When the band of the rock of CH3 bonded to N (mixed with the rock of CH3 bonded to C; the lower in wavenumber of 2 such; 2 modes per cell) at the reacting site before the step O-Hf(NEtMe)(OH)2* + H2O → O-Hf(OH)3* + HNEtMe (earlier: Hf(NEtMe)4 binds at O-H and loses NEtMe as HNEtMe, then H2O replaces the grafted group's NEtMe with OH, releasing HNEtMe (twice)) on hydroxylated (101) face of α-cristobalite SiO2 with 4.9 OH nm⁻² present as single silanols (lateral cell size 1.6 nm²) is calculated with rev-vdW-DF2 (remark: such values missed their lab check in r2SCAN+rVV10), the intensity-weighted band centre (harmonic) is 1073 cm-1. We ran r2SCAN+rVV10 on the etch step (*NH)2(*O)Si(OH) + HF(g) + HF(g) → (*NH)2(*O)SiF + HF(g) + H2O(g) (HF replacing OH, with a second HF as the proton's relay) on amorphous Si2N2O surface with 1.7 NH2/nm², 3.4 OH/nm² and 3.4 NH/nm² (cleavage of the 1.62 Å bond of the Si initially coordinated by O at 1.62 and 1.66 Å and N at 1.70 and 1.73 Å, cell area 1.18 nm²) (remark: one patch of a glass that a learned potential made; one site of one small amorphous model; the saddle covers only a later part of the step; the surface is metastable, as it has a lower form) and found that its zero-point vibrational energy (ZPVE) correction to the barrier height from the adsorbed state is 0.09 eV and its ΔZPE (separated reactants → TS) is 0.19 eV. When calcium- and silicon-codoped wurtzite GaN, with 16.7% and 16.7% of cation sites occupied, respectively ((0001) thin film under 0% biaxial strain, one quasirandom Ga32Ca8Si8N48 supercell, monodomain state) is calculated with LDA (remark: not checked against measurements), the stiffness coefficient C11 is 285 GPa, the stiffness coefficient C12 is 128 GPa, the stiffness coefficient C13 is 105 GPa, the stiffness coefficient C33 is 293 GPa and the stiffness coefficient C44 is 76 GPa. When Si(CH3)F2–OSiH3 + F⁻(aq) (Si–O cleavage, low-k OSG cluster model) (microsolvated by 3 extra waters, 1 mol/L etchant, associative route) is calculated with ωB97M-V/SMD//B3LYP-D4 (remark: this method missed its lab check), the ΔG(separated reactants → reactant complex) at 25 °C is 26.6 kJ/mol, the G_rel of the 1st TS (forming Si–F bond, 25 °C, zero at separated reactants) is 28.2 kJ/mol, the Gibbs energy of the addition intermediate at 25 °C measured from the isolated reactants is 11.7 kJ/mol and the product-complex free energy at 25 °C, referenced to the free reactants is 25.0 kJ/mol. We ran RPBE at r2SCAN's lattice on the H-Be pair (H_{i}–Be_{Al}) in zinc-blende AlAs (charge 0, C3v symmetry, local vibrational mode: the 3rd highest of 5, a bend or wag of H across its bonds to As and Be, 2-fold degenerate) (remark: may lie within the host's longitudinal optical band) and found that its vibrational wavenumber in the harmonic approximation using a cell with 64 sites and a single k point is 411 cm-1. We ran RPBE//r2SCAN+rVV10 on the etch step CCl4(g) → CCl3 (on 1 Si) + Cl (on 1 Si) (CCl4 breaking its C-Cl bond) on bare Si(111), with adatoms and rest atoms (2×2) (1.54 nm² cell) (remark: not checked against measurements) and found that its ΔE‡ relative to the adsorbed state is 0.07 eV, its ETS relative to the separated reactants is 0.28 eV, its Ea,rev is 3.08 eV and its overall energy barrier (largest energy rise from any state to any later state) is 0.28 eV. When *MoOCl4 + *SiI3 → *MoOCl3 + *SiClI3 on Si-terminated Mo5Si3(110) is calculated with harmonic transition-state theory on rev-vdW-DF2 (remark: this method missed its lab check on barriers; a much lower path may exist; the path's real top is probably higher; only an estimate, as no saddle converged), the log10 k_fwd (s⁻¹ per site, unit coverages) at 200 °C is -15.8, the log10 k_fwd (s⁻¹ per site, unit coverages) at 300 °C is -10.6 and the log10 k_fwd (s⁻¹ per site, unit coverages) at 400 °C is -6.9. When an O atom (bonded to 1 Ga and 2 Zn; to 2 Ga and 2 Zn without the defect; 3.95 Å from the defect) at interstitial H (charge +1; as a hydroxyl; nearest metals Zn at 2.4 Å, Zn at 2.5 Å, Zn at 2.6 Å, Zn at 3.2 Å and Zn at 3.2 Å) in amorphous Ga-Zn oxide (Ga:Zn = 1:2) is calculated with LAK on r2SCAN geometries (remark: such values missed their lab check; a learned potential made the glass), the ¹⁷O quadrupole coupling C_Q (eQV_zz/h) is -2.93 MHz. We ran r2SCAN with a full core hole on an O atom (neighbours Ga at 1.85 Å (which has 4 O), Ga at 1.90 Å (4 O), Zn at 1.92 Å (4 O); 2.28 Å from the defect) at an O vacancy (charge 0; the missing O was bonded to 1 In, 1 Ga and 2 Zn; nearest metals In at 1.5 Å, Zn at 1.8 Å, Ga at 2.0 Å, Zn at 2.5 Å and Ga at 3.6 Å) in amorphous In-Ga-Zn oxide (In:Ga:Zn = 1:3:2) (remark: such values missed their lab check; a learned potential made the glass) and found that its O K-edge XAS onset shift vs. the same atom in the defect-free structure is -0.10 eV and its O K-edge NEXAFS centroid shift referenced to the same atom without the defect is -0.17 eV. We ran r2SCAN+rVV10 on rev-vdW-DF2 geometries on an ordered monolayer of the thiol C6H5F9S (R-SH → RS* + ½ H2, R = 1H,1H,2H,2H-perfluorohexyl) on bare Rh(111) (remark: this kind of calculation missed its lab check) and found that its most favourable monolayer density in terms of energy per molecule (of 2.3, 2.68 and 3.22) is 3.22 molecules/nm². When the gas-phase dissociative electron attachment e⁻ + OsOCl4 → OsOCl3 + Cl⁻ is calculated with CCSD(T)//ωB97X-D3(BJ) (remark: not checked against measurements; some of this molecule's thresholds have a large triples correction), the 0 K thermochemical limit for the reaction is -1.15 eV. We ran HSE06 on r2SCAN geometries on an O atom (bonded to 1 In and 3 Zn; 3.64 Å from the defect) at interstitial H (charge -1; as H on metal; nearest metals Zn at 1.7 Å, Ga at 1.9 Å, Zn at 2.4 Å, Ga at 2.5 Å and In at 3.4 Å) in In-Ga-Zn oxide (amorphous, 1:2:1 metal atomic ratio) (remark: such values missed their lab check; a learned potential made the glass; usually not the lowest form at this charge) and found that its ¹⁷O quadrupole coupling C_Q (eQV_zz/h) is -2.52 MHz. We ran LAK on r2SCAN geometries on a Ga atom (bonded to 5 O; 3.07 Å from the defect) at an O vacancy (charge +2; the missing O was bonded to 1 Ga and 2 Zn; nearest metals Zn at 2.1 Å, Ga at 2.1 Å, Zn at 2.9 Å, In at 2.9 Å and Ga at 3.1 Å) in amorphous InGaZnO4 (cooled at 3 K/ps) (remark: such values missed their lab check; a learned potential made the glass; includes a lasting rearrangement of the glass) and found that its ⁷¹Ga quadrupolar coupling constant C_Q is -15.5 MHz. We ran LDA on r2SCAN+rVV10 geometries on a shorted capacitor of polar (Pca21) Hf0.5Zr0.5O2 (001) between Si-ended MoSi2(001) electrodes (8 cation planes thick, ordered alloy, tetragonal MoSi2 strained to fit the film, abrupt single-domain model, polarization counted from cubic fluorite) (remark: the same calculation in HSE06 missed its lab check) and found that its electron SBH at the interface on the head side of the polarization vector is 2.04 eV. We ran PBEsol on randomly distributed substitutional Sn on Mo sites in Mo (Im-3m) (N_defects/N_sites = 3.0/100) and found that its D_calc is 10.5 g/cc and its relative volume difference from the pristine crystal with the same number of sites (uncertain by 0.5 percentage points or more) is 0.8 %. We ran optB88-vdW//rev-vdW-DF2 on the reaction SiH2I2* → SiH2I* + I* on Si-terminated tetragonal WSi2(112) precovered with 4.0 N(CH3)2 per nm² (1.24 nm² cell) (remark: the same calculation in rev-vdW-DF2 missed its lab check on clean surfaces' barriers; the barrier may be too high, as the path starts above the reactants' lowest state; the saddle has no imaginary mode on a rigid slab; the layer rearranges into a higher form than its reference, and a lower one may exist; it binds differently on the clean surface) and found that its transition-state destabilization relative to the clean surface, both energies referenced to the gas (positive = less stable) is 0.80 eV.